DFT results

diamond cubic Si [Fd-3m], Cd on Si's site, in its lowest form at each charge by DFT-HSE06 → charge-state -1 relaxation volume, Fermi level pinned to the valence band edge 10.1 Å³, charge-state -1 relaxation volume, Fermi level pinned to the conduction band edge 13.0 Å³, dE_f/dε_∥ ((001) biaxial strain, tension positive, charge state -1, EF = E_VBM) -78 meV/%, minimum ∂E_form/∂ε over orientations, uniaxial tension along [110] with lateral relaxation, charge state -1, Fermi level at Ev -63 meV/%, max ∂E_form/∂ε for [110] uniaxial stress, tension positive, maximum taken over orientations, charge state q = -1, εF = VBM -10 meV/%
decomposition of chemisorbed or physisorbed C₂H₅ to surface-bound CH₃CH and H on N/Ti-terminated TiN(100) by harmonic transition-state theory on optB88-vdW//rev-vdW-DF2 (remark: the same calculation in rev-vdW-DF2 missed its lab check on barriers) → log10 of the forward rate constant in s⁻¹ at 200 °C -7.7, log10 of the forward rate constant in s⁻¹ at 300 °C -4.3, log10 of the forward rate constant in s⁻¹ at 400 °C -1.8, log10(k_rev/s⁻¹) at 300 °C, per site at unit coverages 8.2